Simulation summary

Within r²SCAN+rVV10 on rev-vdW-DF2 geometries, an ordered monolayer of the thiol C8H18S (R-SH → RS* + H*, R = octyl, H* on a surface anion) on bare anatase TiO2(101) (5.17 molecules per nm², 2 per cell) (remark: not checked against measurements; protons moved, so the layer isn't quite the equation's product) is found to have a grafting energy per molecule from the vapour onto the ungrafted surface (favourable when negative) of -1.46 eV. One triplet O2 molecule in amorphous SiCN:H with a hydrogen content of 39 at.% (simulation cell Si₃₆N₂₂C₂₈H₅₄) (most stable site in a single supercell, center 2.69 Å from the nearest unperturbed host atom, shortest guest–host distance d(O–H) = 2.53 Å, static) was studied in r²SCAN+rVV10 (remark: the glass is a bond-switching model; the search can miss sites where the gas takes an electron or reacts), where its rigid-host harmonic ω_max of the guest equals 1620 1/cm, its 2nd highest harmonic normal-mode frequency of the gas species with the glass network fixed equals 100 1/cm, its harmonic vibrational frequency of the guest's 3rd highest mode with the glass atoms frozen equals 80 1/cm, its 4th highest harmonic frequency from the guest-only partial Hessian equals 50 1/cm, its 5th highest harmonic frequency from the guest-only partial Hessian equals 50 1/cm and its 6th highest harmonic frequency from the guest-only partial Hessian equals 40 1/cm. The (110) antiphase boundary in boron nitride (F-43m) (with in-plane displacement from the ideal configuration, p-type, carrier density 2×10²⁰ cm⁻³) was studied in LDA on r²SCAN geometries (remark: not checked against measurements), where its fault energy per unit area equals 5875 mJ/m². Within r²SCAN+rVV10, the reaction O-H* + Ru(tmm)(CO)3 → O-Ru(CO)3(tmm·H)* (Ru(tmm)(CO)3 = tricarbonyl(trimethylenemethane)ruthenium) at a full inhibitor layer of butanethiol (bound by BuSH + OH* → C4H9S* + H2O; 3.0 per nm²), less one molecule per cell, on hydroxylated monoclinic ZrO2(-111), with 4.5 bridging OH per nm² (1.33 nm² cell) (remark: an unconfirmed saddle) is found to have a Bader charge on the reacting O atom in the transition state of -1.26 e, a Bader charge on the reacting H atom in the transition state of 0.24 e, a Bader charge on the reacting Ru atom in the transition state of 0.97 e and a Bader charge on the reacting C atom in the transition state of -0.24 e. An O atom (bonded to 4 Ga at 1.93 to 2.30 Å) in amorphous Ga₂O₃ (non-defective cell, melt-quench realization 1) was studied in r²SCAN with semicore states (remark: such values missed their lab check; a learned potential made the glass), where its C_Q (e²qQ/h) of ¹⁷O equals -4.06 MHz. Within r²SCAN+rVV10 on rescaled r²SCAN geometries, S at an interstitial site in nickel monosilicide (Pnma) (most stable site, S takes a site of Ni and pushes that atom out, S next to 2 Ni and 4 Si, host Ni displaced off the lattice sites, S taken from H2S with release of H2) (remark: not checked against measurements) is found to have a heat of solution without zero-point correction of 3.63 eV and an energy of solution corrected for zero-point vibrations using r2SCAN frequencies of 3.55 eV. Ge substituting for one Al atom in the outermost atomic layer of Al-terminated NiAl(100) was studied in rev-vdW-DF2 (remark: this method missed its lab check on pure metals), where its ΔE_seg (this site minus the equivalent site at 5.7 Å depth) equals -0.99 eV. Within r²SCAN+rVV10, a 4-layer stack of H-MoTe2 in AbA BcB CaC AbA stacking (sites lettered from the bottom, anions in capitals, doped by two symmetric gates, carriers at 300 K, atoms held fixed) (remark: not checked against measurements) is found to have a proportion of carriers residing in layer 3 from the bottom for a total sheet hole density of 1×10¹³ cm⁻² of 0.32, a proportion of carriers residing in layer 4 from the bottom for a total sheet hole density of 1×10¹³ cm⁻² of 0.43, a proportion of carriers residing in layer 1 from the bottom for a total sheet hole density of 0.3×10¹³ cm⁻² of 0.02, a proportion of carriers residing in layer 2 from the bottom for a total sheet hole density of 0.3×10¹³ cm⁻² of 0.15, a proportion of carriers residing in layer 3 from the bottom for a total sheet hole density of 0.3×10¹³ cm⁻² of 0.37 and a proportion of carriers residing in layer 4 from the bottom for a total sheet hole density of 0.3×10¹³ cm⁻² of 0.46. Within transition-state theory on r²SCAN+rVV10, the reaction Ru(EtCp)2 → C14H17Ru* + H* (by C-H scission; Ru(EtCp)2 = bis(ethylcyclopentadienyl)ruthenium) at a full inhibitor layer of ethanol (bound by EtOH → C2H5O* + ½ H2; 4.7 per nm²), less one molecule per cell, on bare (111) face of copper (1.48 nm² supercell, gas pressure 10 Pa) (remark: not checked against measurements; an unconfirmed saddle; the inhibitors move aside, over an unknown barrier; with estimated vibrations) is found to have an Arrhenius activation energy of the reaction from the adsorbed state at 250 °C of 1.17 eV, a base-10 logarithm of the Arrhenius A factor for reaction from the adsorbed precursor state in s⁻¹ at 250 °C of 13.9, a decadic logarithm of the rate coefficient in s⁻¹ for reaction out of the adsorbed state at 250 °C of 2.6, a log kb (base 10, backward reaction, s⁻¹) at 250 °C of 2.7 and a log10 of the reaction probability at 250 °C of -9.3. Within PBEsol ΔSCF on r²SCAN+rVV10 geometries, a surface O atom (bonded to Si; accepting an H bond from N, accepting an H bond from O; level with the adsorbate-free surface's top heavy atom) beside reacted Zr(NEtMe)4 (turned into C12H34N4Zr (with H2 from the slab, on O)) on α-cristobalite SiO₂(101) slab with single (Q3) silanols at a coverage of 4.9 nm⁻² (adsorbed at an areal density of 0.61/nm²) (remark: its lab check passed, but had no case like this; other products may be lower) is found to have an O 1s BE (vs. E_vac of the adsorbate-free surface, one-point calibration to experiment) of 535.15 eV and an O 1s core-level shift with respect to the substrate line of -2.79 eV. An O atom (bonded to 2 In and 2 Ga; to 2 In and 1 Ga without the defect; 2.79 Å from the defect) at interstitial H (charge -1; as H on metal; nearest metals Ga at 1.6 Å, In at 2.2 Å, Zn at 3.5 Å, Zn at 3.8 Å and In at 4.0 Å) in a-InGaZnO₄ at a low density of 4.75 g/cm³ was studied in r²SCAN (remark: not checked against measurements; a learned potential made the glass; usually not the lowest form at this charge; without the cell's charged background, about 0.2 eV higher per unit of positive charge; with the core hole its sign may differ), where its initial-state ΔBE(O 1s) vs. the O mean in the defect-free film equals 0.24 eV and its change in the atom's initial-state O 1s binding energy on introducing the defect equals 0.22 eV. Within HSE06, Sn on Hf's site next to a vacancy of O in monoclinic HfO2 (P21/c) (charge -1, spin 1/2, on the O site with 3 Hf at a mean 2.08 Å, about C1 symmetry, nucleus: O with 3 Hf at 2.07 to 2.18 Å, 2.53 Å from the atom with the most spin) is found to have an isotropic part of the ¹⁷O hyperfine tensor of -30.7 MHz, a ¹⁷O anisotropic hfi parameter (A∥ − a)/2 of -2.74 MHz, a nuclear quadrupole coupling constant of ¹⁷O of -1.17 MHz, an EFG asymmetry (Vxx − Vyy)/Vzz of 0.30, a Voronoi atomic spin population ρ of 0.032 electrons and a s-projected spin magnetization within the atom's PAW sphere of 0.003 electrons. Within ωB97M-V without VV10//ωB97X-D3(BJ), gaseous HfCl3(OSiMe3) (name: trichloro(trimethylsiloxo)hafnium) is found to have an electric dipole moment of 3.22 D. Within r²SCAN, I at an interstitial site in scandium trialuminide (Pm-3m) (most stable site, I takes a site of Al and pushes that atom out, I next to 10 Al and 4 Sc, host Al displaced off the lattice sites) (remark: rough, from a coarse k-mesh) is found to have a relaxation volume of 43.5 Å³. carbon (Fd-3m) (shear plane (110), shear direction [001], remaining stresses zero) was studied in r²SCAN, where its elastic strain energy per atom at a shear strain of 19.2% equals 346.3 meV atom⁻¹ and its elastic strain energy per atom at a shear strain of 20.1% equals 371.7 meV atom⁻¹. Within RPBE//r²SCAN+rVV10, the etch step (*Si)(*SiF)2SiF + HF(g) → (*Si)(*SiF)SiF2 + *SiHF (HF breaking the Si-Si chain bond) on slab of Si(110) whose top-layer atoms are each capped with one F (computational cell spanning 1.25 nm² in the surface plane) (remark: r2SCAN+rVV10 missed its lab check on barriers) is found to have an activation barrier relative to the adsorbed reactants of 2.00 eV, a ΔETS vs. isolated reactants of 2.06 eV, a reverse activation barrier of 1.66 eV and a largest energy rise from any state to a later one on the reaction profile (overall barrier) of 2.06 eV. An O atom (bonded to C, and to 2 Mo of the surface) of intact adsorbed acetone on Mo(110) slab with a p(2×1) array of O adatoms in threefold-coordinated hollows (½ monolayer) (adsorbed at an areal density of 0.89/nm²) was studied in r²SCAN ΔSCF on r²SCAN+rVV10 geometries, where its binding energy Eb of the oxygen 1s level with respect to the Fermi energy after calibration to one experimental line equals 532.66 eV. Within PBEsol, the ledge along [010] on the (100)-oriented surface of titanium mononitride (Fm-3m) (N atom coordinated by 4 atoms within 2.53 Å, non-reconstructed (601) vicinal with single-height steps separating terraces of width 12.6 Å) is found to have a z − z_bulk (z along the outward normal of the vicinal surface) of 0.06 angstrom and a mean bond strain with respect to the bulk crystal of -0.5 %. Within scalar-relativistic CCSD(T), an isolated pair of neutral Be and Pb atoms (lowest electronic state found, classical scattering by the repulsive part of the potential, by centre-of-mass energy) (remark: not checked against measurements) is found to have a diffusion cross section at 100 eV of 2.77 Å², a diffusion cross section at 300 eV of 1.54 Å² and a diffusion cross section at 1000 eV of 0.700 Å². Within PBEsol on r²SCAN+rVV10 geometries, a w-Al₀.₆₇Sc₀.₃₃N(0001) capacitor (Pt(111) electrodes, shorted, V = 0) (8 cation planes thick, ordered alloy with zigzag chains of the rarer cation, fcc Pt strained to fit the film, abrupt single-domain model, with 2/3 N added for each outermost cation at its top interface) (remark: not checked against measurements; an electrode reconstructed) is found to have a polarisation-induced change in mean electron barrier Δφn (both interfaces, up state minus down state) of -0.20 eV and an energy asymmetry between the polar states, E(Pup) − E(P_down) of -0.64 J/m². polar orthorhombic (Pca21) Hf0.5Zr0.5O2 with Ca on 3.12% of the cation sites, compensating vacancies on 1.56% of the O sites and uncompensated vacancies on 3.12% of the O sites (stress-free, one quasi-random Zr16Hf15CaO61 cell, single domain, axis 1 the long one and 3 along the polarization as counted from fluorite) was studied in HSE06 (remark: not checked against measurements), where its 33 component of the piezoelectric strain tensor d equals -1.1 pm/V, its 31 component of the piezoelectric strain tensor d equals -2.7 pm/V, its 32 component of the piezoelectric strain tensor d equals -1.9 pm/V, its 15 component of the piezoelectric strain tensor d equals -1.1 pm/V, its 24 component of the piezoelectric strain tensor d equals 7.6 pm/V and its substrate-clamped piezoelectric response d33,f along c equals -2.52 pm/V. the fifth intermediate in the aqueous cleavage of the Si-N bond of Si(NHSiH3)2F-NHSiH3 (a cluster model of silicon nitride) by HF with H3O⁺ (3 further explicit waters, etchant at 1 mol/L, its parts already together, associative path; at this point: adduct) was studied in ωB97M-V/SMD//B3LYP-D4, where its Wiberg bond order (WBO) of the silicon–nitrogen bond to the leaving group equals 0.66, its intrinsic atomic orbital (IAO) charge on the Si center equals 1.83 e, its IAO partial charge of the leaving nitrogen atom equals -1.19 e and its Si-O WBO (newly formed bond) equals 0.53. Within LAK, CsCl-type AlY (DFT-r2SCAN optimised crystal structure) is found to have a G/A (ballistic) across (001) of 0.292 ×10¹⁵ S/m², a G/A (ballistic) across (110) of 0.299 ×10¹⁵ S/m² and a G/A (ballistic) across (111) of 0.297 ×10¹⁵ S/m². the gas-phase ligand-exchange reaction AlF₃ + SiCl₄ → AlClF₂ + SiCl₃F was studied in PW6B95-D3(BJ)//ωB97X-D3(BJ) (remark: not checked against measurements), where its enthalpy change from reactants to products at 298 K equals -27.9 kJ/mol.